{"formula": "tetragonal rutile vanadium dioxide (0 0 1)", "case": "7.0 Å film", "xc": "GGA-PBE", "remark": "doubtful: it includes the strain energy of another functional's geometry", "surface energy [J/m2]": 1.23}
{"formula": "orthorhombic Cu2Zn intermetallic", "sg": "Cmcm, #63", "case": "(0 0 1) face, 9.2 Å film", "xc": "GGA-PBEsol", "surface energy [J/m2]": 1.60}
{"formula": "tetragonal aluminum gallium arsenide (Al2GaAs3)", "sg": "I-4m2, #119", "case": "(1 0 0) face, 4.0 Å film", "xc": "GGA-PBE", "surface energy [J/m2]": 0.53}
{"formula": "PbFCl-type BaFCl (1 0 0)", "case": "4.3 Å film", "xc": "GGA-PBE", "remark": "doubtful: it includes the strain energy of another functional's geometry", "surface energy [J/m2]": 0.35}
{"formula": "RhGe", "sg": "Pnma", "case": "(001) surface, 13.0 Å film", "xc": "PET-MAD-S 1.6 (machine-learned potential)", "surface energy [J/m2]": 1.60}
{"formula": "orthorhombic potassium sodium selenide (KNaSe)", "sg": "Pnma, #62", "case": "(1 0 0) face, 8.1 Å film", "xc": "WC", "remark": "doubtful: it includes the strain energy of another functional's geometry", "surface energy [J/m2]": 0.43}
{"formula": "rhombohedral nickel subsulfide (0001)", "case": "9.3 Å film", "xc": "r²SCAN", "remark": "doubtful: it includes the strain energy of another functional's geometry", "surface energy [J/m2]": 1.44}
{"formula": "anatase-type zirconia (1 1 0)", "case": "7.1 Å film", "xc": "GGA-PBE", "surface energy [J/m2]": 1.52, "experiment": "ZrO2 (monoclinic, P21/c): mean surface energy 1.9 J/m² (surface enthalpy, derived from experimental data)"}
{"formula": "δ′-dititanium nitride (0 0 1)", "case": "6.6 Å film", "xc": "rev-vdW-DF2", "remark": "doubtful: it includes the strain energy of another functional's geometry", "surface energy [J/m2]": 2.14}
{"formula": "tetragonal zirconium titanium nitride (ZrTiN2)", "sg": "P4/mmm, #123", "case": "(1 1 0) face, 4.4 Å film", "xc": "vdW-DF", "remark": "doubtful: it includes the strain energy of another functional's geometry", "surface energy [J/m2]": 1.27}
{"formula": "orthorhombic platinum digermanide (0 1 0)", "sg": "Pnnm, #58", "case": "12.4 Å film", "xc": "SevenNet-l3i5 (machine-learned potential)", "surface energy [J/m2]": 0.85}
{"formula": "Cd5Se3Te2", "sg": "Imm2", "case": "(100) surface, 9.0 Å film", "xc": "PET-OMat-S+D3(BJ) (machine-learned potential)", "surface energy [J/m2]": 0.39}
{"formula": "orthorhombic tridymite (silica)", "sg": "C2221, #20", "case": "(1 1 0) face, 4.4 Å film", "xc": "GGA-PBE", "surface energy [J/m2]": 0.55, "experiment": "SiO2 (phase not stated): mean surface energy 0.3 J/m²"}
{"formula": "rhombohedral indium aluminum oxide (InAlO3)", "sg": "R3c, #161", "case": "(11-20) face, 5.1 Å film", "xc": "revPBE+D3(BJ)", "remark": "doubtful: it includes the strain energy of another functional's geometry", "surface energy [J/m2]": 1.65}
{"formula": "trigonal InAlAsP (11-20)", "sg": "P3m1, #156", "case": "8.2 Å film", "xc": "GGA-PBE", "surface energy [J/m2]": 0.55}
{"formula": "Pd2AgSn2", "sg": "P3m1", "case": "(11-20) surface, 4.4 Å film", "xc": "PET-OMat-S (machine-learned potential)", "surface energy [J/m2]": 0.73}
{"formula": "strontianite (SrCO3)", "sg": "Pnma", "case": "(001) surface, 8.5 Å film", "xc": "MACE-MPA-0 (machine-learned potential)", "surface energy [J/m2]": 0.75}
{"formula": "monoclinic Nb3Mo4 intermetallic", "sg": "C2/m, #12", "case": "(0 0 1) face, 21.3 Å film", "xc": "GGA-PBE", "surface energy [J/m2]": 2.92}
{"formula": "rhombohedral IGZO (11-20)", "sg": "R3m, #160", "case": "4.9 Å film", "xc": "PET-MAD-S 1.6 (machine-learned potential)", "surface energy [J/m2]": 1.37}
{"formula": "Ru2Ir", "sg": "Immm", "case": "(100) surface, 5.4 Å film", "xc": "RPBE", "remark": "doubtful: it includes the strain energy of another functional's geometry", "surface energy [J/m2]": 2.89}
{"formula": "Ti2NbN3", "sg": "I4/mmm", "case": "(001) surface, 6.4 Å film", "xc": "GGA-PBEsol", "surface energy [J/m2]": 1.58}
{"formula": "wurtzite CdSe", "sg": "P63mc", "case": "(10-10) surface, 7.4 Å film", "xc": "PBE+D3(BJ)", "remark": "doubtful: it includes the strain energy of another functional's geometry", "surface energy [J/m2]": 0.44}
{"formula": "trigonal gallium aluminum nitride (Ga3AlN4)", "sg": "P3m1, #156", "case": "(11-20) face, 4.7 Å film", "xc": "PET-OMat-S (machine-learned potential)", "surface energy [J/m2]": 1.87}
{"formula": "PdTe2", "sg": "Pa-3", "case": "(001) surface, 6.8 Å film", "xc": "MACE-MPA-0 (machine-learned potential)", "surface energy [J/m2]": 0.18}